Calculated properties

Task: estimate the r²SCAN result for a threefold-coordinated Ga atom with one dangling bond and three As neighbours, near the interface between Al2O3 and In0.5Ga0.5As(110) (1.2 Å into the In0.5Ga0.5As from interface 1, the upper (110) face of In0.5Ga0.5As against Al2O3, total charge -1, reaction: Ga-H + H in a bond of the channel → bare Ga + H2) (remark: one path at one site in one model; the bonds that change differ from those named; only H's modes are counted; not checked against measurements).
Answer: vibrational zero-point term in the forward activation barrier for ¹H -0.075 eV, ZPE(TS) − ZPE(initial state), D isotope -0.053 eV, ZPE correction to the reverse activation energy (H) -0.113 eV, ΔZPE‡_rev (D) -0.080 eV, zero-point vibrational energy (ZPVE) correction to the energy of reaction, with H 0.037 eV and zero-point vibrational energy (ZPVE) correction to the energy of reaction, deuterium case 0.026 eV

Q: What does RPBE//rev-vdW-DF2 give for the reaction Al(CH3)* → Al* + CH3* on Al-terminated γ-TiAl(110) precovered with 15.3 Al per nm² (1.37 nm² cell)?
A: The activation barrier relative to the adsorbed reactant is 0.75 eV, the reverse barrier height, E_b,rev, from products at infinite separation on the surface is 0.80 eV and the transition-state energy relative to that on the clean surface, both referenced to the gas phase is -0.43 eV.

Task: estimate the HSE06 on r2SCAN geometries result for an In atom (bonded to 5 O and 1 H; to 6 O without the defect; 2.02 Å from the defect) at an O vacancy with one H 3.2 Å away (charge -1; as H on metal; the missing O was bonded to 3 In and 1 Ga; the metals nearest to the vacant site are Ga at 1.7 Å, In at 1.8 Å, In at 2.5 Å, Ga at 3.6 Å and Ga at 3.7 Å) in amorphous In-Ga mixed oxide with a molar In-to-Ga ratio of 1:1 (remark: such values missed their lab check, which had only other elements; a learned potential made the glass; metals trap two of the electrons, and in HSE06 such forms are almost never as stable as charge +1).
Answer: ¹¹⁵In quadrupolar coupling constant C_Q -271 MHz

Task: estimate the PBEsol ΔSCF on r2SCAN+rVV10 geometries result for a Si atom (in SiH3; bonded to 3 H, and to 2 Ti of the surface) of the adsorbed product of the step SiH3(NiPr2) → SiH3* + NiPr2* on clean TiN(100) (coverage 0.86 per nm²) (remark: its lab check passed, but had no case like this; the product may have lower forms).
Answer: binding energy of the Si 2p3/2 photoemission line (zero at the Fermi level, calibrated using one measured line) 99.85 eV

Task: estimate the rev-vdW-DF2 on r2SCAN+rVV10 geometries result for one F atom on substrate-free graphene with a hexagonal six-vacancy cluster and N_C substitutions at its 6 rim sites (remark: barely checked against measurements).
Answer: adsorption energy at the most favorable site (isolated-atom reference, positive if exothermic) 1.85 eV, adsorption energy referenced to ½ F2, at the deepest site -0.67 eV and relative stability vs an adatom on the pristine sheet at the deepest site (negative = more stable) 0.04 eV

Q: What does PBEsol give for magnesium aluminate (MgAl2O4) [Fd-3m, cubic] (spinel structure, in tension along [110], other stresses relaxed)?
A: The true stress at 15% elongation is 22.6 GPa.

Task: estimate the rev-vdW-DF2 result for subsurface interstitial H under the Mo/Si-terminated tetragonal MoSi2(110) surface (1.9 H atoms/nm², most stable site up to 2.15 Å deep).
Answer: max. host atom displacement 0.52 angstrom and energy cost of distorting the host lattice 0.51 eV

Task: estimate the HSE06 result for the Sr–Ta complex (Sr(Hf)–Ta(Hf)) in monoclinic hafnia (in its lowest form at each charge) (remark: the supercell may bias an open shell's anisotropy; not checked against measurements).
Answer: thermodynamic transition level ε(-1/-2) relative to the valence band maximum at a hydrostatic volumetric strain of -1.5% 5.065 eV, thermodynamic transition level ε(-1/-2) relative to the valence band maximum at a hydrostatic volumetric strain of +1.5% 4.980 eV, Fermi level above E_V at which the stable charge state changes between -1 and -2, with -2% biaxial strain in the (001) plane 5.201 eV, Fermi level above E_V at which the stable charge state changes between -1 and -2, with +2% biaxial strain in the (001) plane 4.902 eV, (-1/-2) charge transition level above the VBM at -1% strain under uniaxial stress along [100] 5.062 eV and (-1/-2) charge transition level above the VBM at +1% strain under uniaxial stress along [100] 4.967 eV

Q: What does PBEsol ΔSCF on r2SCAN+rVV10 geometries give for a surface Ga atom (bonded to 3 As, and to C of the adsorbate; 0.3 Å below the adsorbate-free surface's top heavy atom) beside intact adsorbed MgCp2 on clean GaAs(110) (coverage 0.74 per nm²) (remark: its lab check passed, but had no case like this; partly dissociated, with a bond stretched by over 18%; its calibration, in a metal, may not carry over)?
A: The Ga 2p3/2 BE (vs. E_vac of the adsorbate-free surface, one-point calibration to experiment) is 1121.60 eV.

Task: estimate the LAK on r2SCAN geometries result for a Zn atom (bonded to 4 O at 1.91 to 2.10 Å) in amorphous In-Zn mixed oxide with a molar In-to-Zn ratio of 1:3 (defect-free, quenched sample 7) (remark: such values missed their lab check; a learned potential made the glass).
Answer: zinc-67 quadrupolar coupling C_Q -23.0 MHz

Task: estimate the rev-vdW-DF2 result for the band of the C-O stretch of CO bonded to W (2 modes per cell) at the reacting site after the step W(CO)6 → W(CO)5* + CO* on bare Mo(110) surface (1.1 nm² cell) (remark: such values missed their lab check in r2SCAN+rVV10; the product may have lower forms).
Answer: intensity-weighted band center in the harmonic approximation 2031 1/cm

Q: What does HSE06 ΔSCF on r2SCAN+rVV10 geometries give for an In atom (bonded to O of the surface) of adsorbed InCp (with a ligand detached from its metal) on bare a-InGaZnO4 (coverage 0.86 per nm²) (remark: not checked against measurements; one small patch, and a learned potential made the glass; partly dissociated, with a bond stretched by over 18%)?
A: The core-level In 3d5/2 binding-energy shift (relative to In bonded to 5 C in gaseous InCp) is 0.44 eV.

Q: What does r2SCAN+rVV10 give for the band of the Co-S stretch of S bonded to C and three Co (mixed with the skeletal bend at S bonded to C and three Co; skeletal bend at Co bonded to 9 Co and S; the higher in wavenumber of 2 such; one mode per cell) at the reacting site after the step EtSH → SEt* + H* (EtSH dissociates at a bond to H) on bare Co(0001) (0.8 nm² cell) (remark: such values missed their lab check in r2SCAN+rVV10; the product may have lower forms)?
A: The harmonic frequency ω is 379 1/cm and the harmonic wavenumber after deuteration (H → D) is 355 1/cm.

Task: estimate the r2SCAN+rVV10 on rescaled rev-vdW-DF2 geometries result for a layer of atomic H on the Rh(100) surface (10.4 H atoms/nm²) (remark: the same calculation in rev-vdW-DF2 missed its lab check on pure metals).
Answer: E_ads per H atom (reference ½ H2 gas, exothermic < 0) -0.62 eV

Task: estimate the r2SCAN+rVV10 result for an N atom (in H3N2; bonded to 2 H and N, and to Al of the surface) of the adsorbed product of the step N2H4 → NHNH2* + H* (N2H4 dissociates at a bond to H) on pristine Al(111) (coverage 0.91 per nm²) (remark: the product may have lower forms).
Answer: distance from N to its nearest bonded H neighbour 1.02 angstrom, largest bonded N–H distance 1.03 angstrom, N-N bond distance 1.46 angstrom, adsorbate–substrate bond distance d(N–Al) 2.05 angstrom and height above the topmost non-hydrogen atom of the adsorbate-free surface 1.8 angstrom

Q: What does r²SCAN give for the B–B complex (B(C)–B(Si)) in 3C-silicon carbide [F-43m, cubic] (3C polytype, charge -1, C3v symmetry)?
A: The average interatomic distance between the defect's B nearest to C and its 3 neighbouring C atoms is 1.701 angstrom, the average interatomic distance between the defect's B nearest to Si and its 3 neighbouring Si atoms is 1.930 angstrom and the total spin moment m_spin is 1 μ_B.

Q: What does RPBE//r2SCAN+rVV10 give for the etch step (*CH2)2(*O)SiF + HF(g) + H2O(g) → (*CH2)2SiF2 + *OH + H2O(g) (HF breaking the Si-O back bond, with H2O as the proton's relay; CH2 in place of two of the site's O neighbours) on hydroxylated α-cristobalite SiO2(101) (4.9 OH/nm², single silanols) (1.63 nm² cell) (remark: r2SCAN+rVV10 missed its lab check on barriers; a higher saddle may lie on the way; a lower path may exist; the saddle covers only a later part of the step)?
A: The barrier height ΔE‡ above the adsorbed pre-reaction complex is 2.83 eV and the E_TS (relative to separated reactants) is 2.02 eV.

Q: What does HSE06 give for interstitial O near the interface of amorphous Al2O3 on amorphous In3GaZn2O8 (3.4 Å into the amorphous In3GaZn2O8 from interface 2, bonded to 1 In + 1 O + 1 Zn at charge 0, bonded to 1 In + 2 Zn at charge -2) (remark: one site in one model; the defect moves or rebonds away from this site; not converged with the cell's size; its depth differs with its charge; this method missed its lab check)?
A: The effective U for charge state -1 is -1.21 eV.

Q: What does r²SCAN give for Sc segregant at the N-terminated Cu(111)/TiN(111) coincidence interface (one solute atom per 0.66 nm², matched at 4:3 surface cells, rotated by 30°, TiN strained by -2.4% and -2.4%) (remark: not checked against measurements; an idealized interface, with no sites tried inside the TiN; the two sides sheared, so it depends on the coverage)?
A: The E_seg at the most favorable segregation site, relative to a substitutional site in bulk Cu (negative if bound) is -2.46 eV.

Task: estimate the r²SCAN result for an O vacancy near the interface of amorphous Al2O3 on ZnO(11-20) (3.8 Å into the ZnO from interface 1, total charge 0, reaction: the O vacancy + H2 → 2 H on its cations) (remark: one path at one site in one model; not checked against measurements).
Answer: energy change from the isolated neutral site and gaseous H2 to the initial state 1.76 eV, E_TS − E(site⁰) − E(H2, gas) 2.01 eV and E_FS relative to neutral site + H2(g) 0.45 eV

Q: What does RPBE//r2SCAN+rVV10 give for the reaction In (second layer) + Si (top layer) → In (top layer) + Si (second layer) (direct exchange between the top two layers; the two bonded atoms swap places directly, with no adatom or vacancy to help) on clean strained-Si (001) surface (2×1, −3.0% in-plane strain) (2.22 nm² cell) (remark: not checked against measurements; the surface rearranged as it relaxed)?
A: The activation energy (largest minimum-to-saddle rise) is 0.46 eV and the reverse barrier height E_b,rev is 1.35 eV.

Q: What does r2SCAN molecular dynamics give for the recoil ejection of SF2 from the surface of monolayer of MoS2, then modified (added F: 1.4 per nm²) (kick along the outward normal to the group SF2 as a whole, which has 3 S-Mo bonds to the surface and whose S lies 1.35 Å below the highest atom, 1.40 nm² cell at 0 K, one trajectory after a recoil of 2.554 eV) (remark: may be off, as the trajectory didn't conserve energy well)?
A: The kinetic energy of the SF2 centre-of-mass motion normal to the surface after 24.39 fs is 1.07 eV, the kinetic energy of the SF2 centre-of-mass motion normal to the surface after 83.23 fs is 0.09 eV, the kinetic energy of the SF2 centre-of-mass motion normal to the surface after 151.88 fs is 0.30 eV and the kinetic energy of the SF2 centre-of-mass motion normal to the surface after 204.19 fs is 0.38 eV.

Task: estimate the rev-vdW-DF2 result for an ordered monolayer of the alcohol C12H26O (R-OH → RO* + ½ H2, R = dodecyl) on bare Ir(111) (5.24 molecules per nm², 1 per cell) (remark: not checked against measurements; a thicker slab probably binds a little more strongly).
Answer: energy of reaction per attached molecule starting from the unfunctionalised substrate and the gas (negative if downhill) -0.88 eV and grafting energy per unit area from the vapour onto the ungrafted surface (negative = favourable) -4.6 eV/nm²

Q: What does r2SCAN on r2SCAN+rVV10 geometries give for a surface Ge atom (bonded to 3 Ge, and to Cl of the adsorbate; 1.7 Å below the adsorbate-free surface's top heavy atom) beside reacted BCl3 (split into BCl2HO (with OH from the slab, with no bond to the surface) and Cl (on Ge)) on Ge(100)-(2×1), with one OH and one H on each dimer, and every OH on the same side of the row (coverage 0.78 per nm²) (remark: other products may be lower)?
A: The Bader charge on Ge in the ground state is 0.45 e and the Bader charge of Ge with the core hole (hole charge included) is 0.19 e.

Q: What does CCSD(T)//ωB97X-D3(BJ) give for gas-phase ligand exchange between TiF4 and BBr3 to form TiBrF3 and BBr2F (remark: not checked against measurements)?
A: The reaction enthalpy ΔH_r (298 K) is -41.8 kJ/mol.

Task: estimate the optB86b-vdW on r2SCAN geometries result for vacancy-mediated migration of Ga in niobium monocarbide (NbC) [Fm-3m, cubic] (on C's site, paired with a vacancy of C) (remark: not checked against measurements; activation energies built on it missed their lab check).
Answer: migration barrier in all three dimensions 2.83 eV and peak energy of the highest impurity–vacancy exchange step, measured from the most strongly bound impurity–vacancy pair 2.83 eV

Task: estimate the PBEsol result for Zn diffusion in the Ru bulk (remark: the same calculation in r2SCAN missed its lab check).
Answer: relative energy of substitutional Zn, referenced to the most stable Zn state there 0.00 eV and energy of the Zn_Ru–V_Ru pair relative to the most stable Zn state there 2.76 eV

Task: estimate the r²SCAN result for diffusion of the Co vacancy along the coincidence interface of Si-terminated CoSi2(111) with N-terminated wurtzite AlN(000-1) (matched at 9:13 surface cells, rotated by 13.9°, AlN strained by 0.7% and 0.7%) (remark: this method missed its lab check; an idealized interface).
Answer: ΔE_m ([1-21]) 2.26 eV, excess migration barrier over bulk for the easiest direction -0.37 eV and migration barrier in the easiest direction minus the bulk's, plus the segregation energy -1.63 eV

Task: estimate the harmonic transition-state theory on optB88-vdW//rev-vdW-DF2 result for H loss from cyclo[CH2CH2CH2CH2CH2CH2]* to the surface, giving cyclo[CH2CH2CH2CH2CH2CH]* + H*, on Si/Ti-terminated Ti5Si3(0001) (remark: the same calculation in rev-vdW-DF2 missed its lab check on barriers; the program warned about an electronic state).
Answer: log₁₀ of the forward rate constant k_f (s⁻¹) at 200 °C 6.8, log₁₀ of the forward rate constant k_f (s⁻¹) at 300 °C 7.7, log₁₀ of the forward rate constant k_f (s⁻¹) at 400 °C 8.4, log10 of the reverse rate constant in s⁻¹ at 300 °C, per site at unit coverages -5.2 and log₁₀ of the surface reaction probability per collision from the gas phase at 300 °C -1.1

Q: What does transition-state theory with Eckart tunneling on ωB97M-V//ωB97X-D3(BJ) give for gas-phase ligand exchange between TaCl5 and GeH4 to form TaHCl4 and GeH3Cl (remark: not checked against measurements)?
A: The log10(k_∞/cm³ molecule⁻¹ s⁻¹) at 100 °C is -25.7, the log10(k_∞/cm³ molecule⁻¹ s⁻¹) at 200 °C is -23.0, the log10(k_∞/cm³ molecule⁻¹ s⁻¹) at 300 °C is -21.2 and the log10(k_∞/cm³ molecule⁻¹ s⁻¹) at 400 °C is -19.9.

Q: What does r²SCAN give for a Zn atom (bonded to 4 O; 2.49 Å from the defect) at interstitial H (charge +1; as a hydroxyl; nearest metals Zn at 2.3 Å, Zn at 2.4 Å, Zn at 2.5 Å, Zn at 2.5 Å and Zn at 2.8 Å) in amorphous In-Zn mixed oxide with a molar In-to-Zn ratio of 1:5 (remark: not checked against measurements; a learned potential made the glass; without the cell's charged background, about 0.2 eV higher per unit of positive charge; with the core hole its sign may differ)?
A: The initial-state ΔBE(Zn 1s) vs. the Zn mean in the defect-free film is 0.19 eV and the Zn 1s binding energy shift in the initial-state approximation, relative to the same atom without the defect is 0.18 eV.

Task: estimate the ωB97X-D3(BJ) result for the product complex for the gas-phase ligand-exchange reaction WO2Cl2 + Ga(CH3)3 → WO2(CH3)Cl + Ga(CH3)2Cl (singlet).
Answer: W–Cl separation for the bond that undergoes scission in the reaction 2.67 angstrom, MBO of the W–Cl bond that breaks in the reaction 0.46, Ga–C separation for the bond that undergoes scission in the reaction 4.11 angstrom, MBO of the Ga–C bond that breaks in the reaction 0.00, W–C separation for the bond created by the reaction 2.11 angstrom and Mayer bond index of the W-C bond that the reaction creates 1.10